First-principles data

Formula; Case; Theory; Remark; Result
tetragonal polymorph of Hf₀.₅Zr₀.₅O₂ (P42/nmc) with 6.25% of its cation sites taken by In and 6.25% by Ta; stress-free, one quasi-random Hf14Zr14In2Ta2O64 cell; r2SCAN+rVV10; -; "mean Bader charge of In 2.02 e; mean Bader charge of Hf 2.74 e; mean Bader charge of Zr 2.70 e; mean Bader charge of Ta 3.04 e; mean Bader charge of O -1.35 e"
non-polar orthorhombic (Pbcn) HfO2 with In on 6.25% of the cation sites and Ta on 6.25% of the cation sites; stress-free, one quasi-random Hf28In2Ta2O64 cell; r2SCAN+rVV10; -; "mean Bader charge of In 2.04 e; mean Bader charge of Hf 2.74 e; mean Bader charge of Ta 3.05 e; mean Bader charge of O -1.36 e"
tetragonal (P42/nmc) ZrO₂:In with In at a cation-site fraction of 6.25% and compensating V_O at an O-site fraction of 1.56%; stress-free, one quasi-random Zr30In2O63 cell; r2SCAN+rVV10; -; "mean Bader charge of In 2.01 e; mean Bader charge of Zr 2.69 e; mean Bader charge of O -1.35 e"
HfO₂:In (12.5 cat%) in the monoclinic P21/c phase with compensating V_O on 3.12% of sites; stress-free, one quasi-random Hf28In4O62 cell; r2SCAN+rVV10; -; "mean Bader charge of In 2.00 e; mean Bader charge of Hf 2.72 e; mean Bader charge of O -1.36 e"
amorphous indium yttrium oxide with In:Y = 5:1; -; DFT-r2SCAN; "a learned potential made the glass; not checked against measurements"; "mean Bader charge of In 1.92 e; mean Bader charge of Y 2.25 e; mean Bader charge of O -1.32 e"
a random zinc-blende In0.75Al0.25P alloy; -; DFT-r2SCAN; -; "mean Bader charge of In 0.97 e; mean Bader charge of Al 2.20 e; mean Bader charge of P -1.28 e"
amorphous In-Al-Zn oxide (In:Al:Zn = 3:1:2); -; DFT-r2SCAN; "a learned potential made the glass; not checked against measurements"; "mean Bader charge of In 1.94 e; mean Bader charge of Al 2.57 e; mean Bader charge of Zn 1.30 e; mean Bader charge of O -1.37 e"
Pca2₁ HfO₂ with In on 3.12% and Ta on 3.12% of the cation sites; stress-free, one quasi-random Hf30InTaO64 cell; r2SCAN+rVV10; -; "mean Bader charge of In 2.04 e; mean Bader charge of Hf 2.73 e; mean Bader charge of Ta 3.04 e; mean Bader charge of O -1.36 e"
1:1:1 amorphous In-Al-Zn oxide (In:Al:Zn atomic ratio); -; DFT-r2SCAN; "a learned potential made the glass; not checked against measurements"; "mean Bader charge of In 1.94 e; mean Bader charge of Al 2.57 e; mean Bader charge of Zn 1.31 e; mean Bader charge of O -1.46 e"
amorphous In-W oxide (In:W = 14:1); -; DFT-r2SCAN; "a learned potential made the glass; not checked against measurements"; "mean Bader charge of In 1.94 e; mean Bader charge of W 3.09 e; mean Bader charge of O -1.26 e"
In-doped orthorhombic Pbcn HfO₂ with 6.25% of cation sites doped and charge-compensating O vacancies on 1.56% of O sites; stress-free, one quasi-random Hf30In2O63 cell; r2SCAN+rVV10; -; "mean Bader charge of In 1.99 e; mean Bader charge of Hf 2.73 e; mean Bader charge of O -1.36 e"
tetragonal (P42/nmc) ZrO₂:In with In at a cation-site fraction of 12.5% and compensating V_O at an O-site fraction of 3.12%; stress-free, one quasi-random Zr28In4O62 cell; r2SCAN+rVV10; -; "mean Bader charge of In 2.00 e; mean Bader charge of Zr 2.69 e; mean Bader charge of O -1.35 e"
antipolar o-HfO₂ (Pbca) with 3.12% of cation sites occupied by In and 3.12% by Nb; stress-free, one quasi-random Hf30InNbO64 cell; r2SCAN+rVV10; -; "mean Bader charge of In 2.04 e; mean Bader charge of Hf 2.73 e; mean Bader charge of Nb 2.88 e; mean Bader charge of O -1.36 e"
3:2:1 amorphous In-Ga-Zn oxide (In:Ga:Zn atomic ratio); -; DFT-r2SCAN; a learned potential made the glass; "mean Bader charge of In 1.95 e; mean Bader charge of Ga 1.94 e; mean Bader charge of Zn 1.32 e; mean Bader charge of O -1.30 e"
Pca2₁ ZrO₂ with In on 12.5% and Ta on 12.5% of the cation sites; stress-free, one quasi-random Zr24In4Ta4O64 cell; r2SCAN+rVV10; -; "mean Bader charge of In 2.03 e; mean Bader charge of Zr 2.69 e; mean Bader charge of Ta 3.03 e; mean Bader charge of O -1.33 e"
a random zinc-blende InP0.75As0.25 alloy; -; DFT-r2SCAN; -; "mean Bader charge of In 0.94 e; mean Bader charge of P -0.97 e; mean Bader charge of As -0.86 e"